Relaxed structures from a DFT study of the reaction Si-O + HBr → Si-Br + H-O of one molecule with one Si-O bond in amorphous MgSiO3

They can include metastable forms, forms that only their symmetry keeps from distorting, and reference structures, such as a clean host or a free molecule. Many lattices were held, and may come from another functional. Learned potentials proposed many of the starting structures, and made any amorphous part.

A cell of the film after the reaction (1 Br, 1 H, 22 Mg, 66 O and 22 Si atoms), relaxed in r2SCAN+rVV10:
112
Lattice="10.9945 -0.0301 -0.0708 -0.03 10.5955 -0.1813 -0.0711 -0.1812 11.2351" pbc="T T T"
Mg 2.591 1.48 0.039
Si 0.953 4.431 0.036
O 2.859 8.198 -0.031
O 4.055 0.074 0.265
O 4.148 3.781 0.358
Mg 6.803 1.415 0.556
Si 9.333 3.405 0.613
O 8.209 4.562 0.856
Si 3.464 9.403 0.909
O 10.802 3.923 1.034
O 1.929 5.319 0.988
O 10.281 9.563 0.968
Mg 4.099 5.651 1.189
O 8.248 7.205 1.187
O 8.923 1.957 1.256
O 6.938 10.371 1.422
O 5.978 5.751 1.495
Si 7.574 5.899 1.721
O 4.725 8.834 1.787
O 3.015 2.082 1.932
Si 4.306 3.063 1.861
Mg 8.547 8.978 1.914
O 5.765 2.375 2.018
O 2.334 9.944 1.954
Si 1.612 5.955 2.501
O 3.075 6.715 2.476
Si 5.951 9.691 2.481
Mg 0.448 10.24 2.506
O 0.486 7.123 2.651
O 4.084 4.307 2.819
Si 9.452 1.532 2.855
O 0.072 1.609 2.888
H 3.27 7.56 2.918
Mg 3.439 0.626 3.186
O 9.08 0.033 3.3
O 7.699 5.495 3.334
O 6.881 8.792 3.412
O 1.333 4.785 3.524
Mg 5.713 4.995 3.491
O 8.571 2.622 3.639
O 5.324 0.244 3.697
Mg 6.702 1.806 3.743
Mg 1.333 2.848 3.675
O 9.166 7.914 3.806
Si 10.737 7.634 3.946
O 0.386 9.215 4.272
Mg 7.304 7.194 4.487
Br 3.309 8.706 4.538
O 2.552 1.569 4.59
O 5.442 6.506 4.67
O 6.219 3.491 4.814
Mg 8.295 4.176 4.777
Mg 8.437 9.681 4.784
O 0.045 6.677 5.255
O 7.373 0.774 5.539
O 0.477 3.315 5.538
Mg 1.243 5.125 5.533
Si 4.132 6.81 5.518
Mg 5.679 10.203 5.541
O 3.091 5.623 5.644
O 10.866 0.746 5.906
Si 0.189 9.76 5.907
O 6.982 8.653 5.965
Si 3.179 1.631 6.063
O 8.047 5.954 6.099
O 9.767 9.052 6.209
O 3.966 3.056 6.266
Si 5.525 3.438 6.285
O 4.073 0.385 6.432
O 8.638 3.073 6.424
Si 0.416 2.15 6.64
Mg 9.711 7.138 6.572
Si 7.735 1.782 6.783
O 1.431 9.405 6.781
O 5.662 4.921 6.952
O 4.159 7.414 7.009
O 1.979 1.823 7.171
O 6.261 2.359 7.239
Mg 3.33 9.275 7.182
Si 7.057 5.693 7.388
Si 6.667 8.575 7.566
Mg 3.592 5.644 7.782
O 10.461 5.864 7.798
O 5.465 9.607 7.804
O 1.767 4.714 7.858
O 10.812 2.543 8.011
Mg 9.517 4.023 7.96
O 8.345 1.001 8.057
O 6.53 7.04 8.072
O 7.987 9.025 8.419
O 7.837 4.849 8.498
Mg 2.451 3.056 8.685
Si 0.839 5.754 8.686
O 1.959 6.949 8.898
O 4.13 4.298 9.134
O 2.993 9.44 9.067
Si 8.086 -0.093 9.244
Mg 4.777 -0.074 9.632
O 3.821 1.801 9.662
Mg 10.678 1.724 9.756
Si 2.05 8.359 9.754
O 9.531 -0.037 10.039
O 0.471 8.69 9.996
O 6.796 0.233 10.12
Si 4.666 3.136 10.11
O 9.231 3.047 10.235
Mg 7.505 4.16 10.188
O 0.32 5.266 10.152
O 6.203 2.838 10.416
O 1.476 2.982 10.478
Si 10.713 9.84 10.761
O 0.749 0.547 11.013

A cell of the film after the reaction (1 Br, 1 H, 22 Mg, 66 O and 22 Si atoms), relaxed in r2SCAN+rVV10:
112
Lattice="10.9945 -0.0301 -0.0708 -0.03 10.5955 -0.1813 -0.0711 -0.1812 11.2351" pbc="T T T"
Mg 2.608 1.316 0.102
O 2.902 7.988 0.058
O 3.975 10.412 0.1
Si 1.074 4.443 0.328
O 4.242 3.693 0.472
Mg 6.941 1.36 0.552
Si 9.326 3.442 0.626
O 8.192 4.567 0.922
Mg 4.72 6.627 0.984
Si 3.424 9.237 1.015
O 10.306 9.442 1.058
O 10.768 3.96 1.168
O 8.929 1.965 1.294
O 1.961 5.366 1.363
O 8.187 7.15 1.354
O 6.895 10.225 1.396
Si 4.473 2.801 1.8
O 4.747 8.557 1.781
O 3.279 1.742 1.886
O 6.05 5.568 1.897
Si 7.673 5.804 1.958
Mg 8.55 8.919 2.018
O 5.985 2.339 2.088
O 2.361 9.747 2.123
Si 5.923 9.561 2.473
Mg 0.469 10.108 2.598
O 0.078 1.493 2.932
Si 9.455 1.49 2.873
Si 1.663 5.992 2.874
O 0.483 7.134 2.854
O 8.953 0.026 3.321
Mg 3.323 0.504 3.398
O 3.039 6.75 3.387
Br 3.775 3.944 3.546
O 7.93 5.396 3.549
O 6.812 8.72 3.494
O 5.229 0.097 3.636
Mg 6.009 4.815 3.712
O 8.691 2.587 3.758
O 1.169 4.806 3.836
Mg 6.812 1.644 3.857
O 9.146 7.943 3.912
Mg 0.983 2.864 3.965
Si 10.707 7.635 4.13
O 0.37 9.223 4.422
O 5.415 6.373 4.649
Mg 7.291 7.128 4.609
O 2.352 1.588 4.674
Si 3.897 6.916 4.852
Mg 8.418 9.636 4.889
O 6.352 3.297 4.978
Mg 8.525 4.045 5.041
O 3.991 8.448 5.346
Mg 5.474 9.834 5.368
O -0.03 6.704 5.469
O 7.344 0.665 5.597
O 0.279 3.349 5.777
Mg 1.192 5.185 5.836
O 3.07 6.002 5.938
O 7.021 8.57 6.016
Si 0.143 9.767 6.042
O 10.792 0.752 6.058
Si 3.101 1.628 6.1
O 4.032 0.376 6.288
O 3.961 3.027 6.32
O 8.031 5.899 6.284
Si 5.567 3.231 6.402
O 9.742 9.025 6.362
O 8.582 2.94 6.721
Si 0.345 2.137 6.838
Mg 9.683 7.103 6.837
Si 7.689 1.592 6.91
O 1.404 9.443 6.89
O 5.672 4.722 7.044
Mg 3.29 9.298 7.034
O 1.954 1.819 7.259
O 6.2 2.127 7.384
Si 6.98 5.613 7.506
Mg 3.683 5.237 7.637
Si 6.566 8.479 7.56
O 5.348 9.482 7.774
O 1.748 4.589 7.894
O 6.125 6.946 7.922
O 10.452 5.757 8.029
O 8.341 0.712 8.096
O 10.843 2.473 8.252
Mg 9.357 3.879 8.41
O 7.849 8.755 8.545
O 7.727 4.96 8.757
Si 0.892 5.634 8.809
Mg 2.342 2.946 8.899
O 2.027 6.827 8.887
O 3.073 9.21 9.036
O 4.043 4.046 9.137
Si 8.038 10.266 9.134
Mg 4.728 10.361 9.5
O 3.833 1.632 9.817
H 5.592 6.679 9.779
Si 2.128 8.184 9.793
Mg 10.639 1.603 9.949
O 9.487 10.319 9.931
O 0.558 8.537 10.102
O 6.78 0.093 10.157
Si 4.674 3.006 10.187
O 9.306 3.008 10.285
O 0.561 5.231 10.345
O 6.251 2.84 10.442
Mg 6.919 4.7 10.508
O 5.578 6.135 10.577
O 1.556 2.934 10.8
Si 10.743 9.669 10.835
O 0.751 0.403 11.076

A cell of the film after the gas was taken out (22 Mg, 66 O and 22 Si atoms), relaxed in r2SCAN+rVV10:
110
Lattice="10.9945 -0.0301 -0.0708 -0.03 10.5955 -0.1813 -0.0711 -0.1812 11.2351" pbc="T T T"
O 2.836 8.207 0.052
Mg 2.661 1.544 0.154
O 4.226 3.647 0.187
Si 1.124 4.483 0.199
O 4.001 0.034 0.341
Mg 6.831 1.46 0.511
Si 9.386 3.487 0.55
O 8.299 4.667 0.721
O 6.207 5.984 0.713
Si 3.448 9.392 1.033
O 10.421 9.517 1.025
O 10.853 3.986 1.074
O 8.476 7.325 1.094
O 2.055 5.35 1.246
O 8.936 2.065 1.282
Si 7.671 6.047 1.495
O 6.915 10.455 1.482
Mg 4.574 6.426 1.709
Si 4.406 3.212 1.753
O 4.778 8.649 1.758
Mg 8.652 9.016 1.949
O 3.028 2.373 1.961
O 5.819 2.425 1.997
O 2.438 9.829 2.224
Si 5.971 9.621 2.465
O 4.455 4.61 2.558
Mg 0.519 10.259 2.566
O 0.115 1.621 2.844
Si 9.499 1.572 2.844
Si 1.796 5.876 2.788
O 0.554 6.939 2.823
O 7.559 5.623 3.066
O 3.119 6.8 3.216
O 9.125 0.057 3.295
Mg 1.644 2.721 3.284
O 6.969 8.704 3.307
O 5.27 0.036 3.73
Mg 6.71 1.643 3.677
O 8.654 2.61 3.744
Mg 5.967 4.719 3.694
O 1.597 4.634 3.779
O 9.243 7.895 3.859
Si 10.802 7.571 4.045
Mg 3.303 10.241 3.966
O 0.482 9.17 4.329
O 5.411 6.462 4.434
Mg 7.348 7.116 4.408
O 2.409 1.425 4.535
Si 3.917 6.999 4.715
O 6.125 3.15 4.794
Mg 8.488 9.633 4.805
O 3.929 8.596 5.085
Mg 9.135 3.837 5.151
O 0.058 6.619 5.38
Mg 5.64 9.997 5.491
O 7.366 0.645 5.561
O 0.064 3.458 5.732
Mg 1.312 5.103 5.721
O 10.789 0.761 5.924
O 3.128 6.152 5.857
O 7.082 8.542 5.918
Si 0.197 9.786 5.932
Si 3.068 1.667 5.967
O 3.999 0.401 6.214
O 3.873 3.093 6.168
O 8.103 5.851 6.153
Si 5.495 3.206 6.256
O 9.828 9.006 6.277
Si 0.281 2.177 6.704
O 8.502 2.934 6.74
Mg 9.733 7.072 6.708
O 1.501 9.543 6.744
O 5.708 4.722 6.813
Si 7.625 1.582 6.883
Mg 3.35 9.325 7.024
O 1.902 1.922 7.085
O 6.099 2.104 7.267
Si 7.014 5.576 7.354
Mg 3.764 5.329 7.522
Si 6.621 8.443 7.472
O 5.385 9.467 7.619
O 1.812 4.683 7.797
O 6.153 6.91 7.782
O 10.465 5.784 7.975
O 8.246 0.716 8.088
O 10.811 2.464 8.138
Mg 9.353 3.882 8.4
O 7.853 8.763 8.499
Mg 2.401 2.996 8.738
O 7.672 4.949 8.675
Si 0.926 5.714 8.723
O 2.048 6.921 8.845
O 4.203 4.088 8.951
O 3.129 9.262 8.995
Si 8.026 10.267 9.137
Mg 4.723 10.386 9.488
O 3.835 1.637 9.583
Si 2.131 8.284 9.764
Mg 10.761 1.672 9.876
O 9.489 10.37 9.91
Si 4.729 2.96 9.985
O 0.549 8.649 9.966
O 6.751 0.037 10.172
O 9.382 3.003 10.218
O 6.301 2.783 10.286
O 0.609 5.313 10.263
Mg 6.885 4.65 10.445
O 1.553 2.991 10.601
Si 10.786 9.754 10.785
O 0.821 0.475 11.04
